PBEsol predicts that neutral Mg_Zn (site 3 of 3) in Mg2S5Zn3 in Cm (30-atom simulation cell, with respect to the elemental phases) has a ΔEf of -1.18 eV.

PBEsol predicts that a (010)-oriented surface of LiSbSr in Pnma (7.1 Å thick film) has an electron affinity (EA) of 2.14 eV.